First-principles data

Formula; Symmetry; Theory; Density [g/cm³]; Mean distance to the nearest neighbour [Å]; Lattice constant a [Å]; Lattice constant b [Å]; Lattice constant c [Å]; Mean distance from the Nb site to its 4 nearest neighbours [Å]
cesium niobium oxide Cs3NbO4; Imm2; HSE06; 4.281; 2.212; 6.656; 9.162; 7.068; 1.844